First-principles data

Crystal, Symmetry, System, Theory, Structural energy difference ΔE relative to the fcc phase [meV/atom]
Xe, Fm-3m, started as R-3m, MS0, 0.00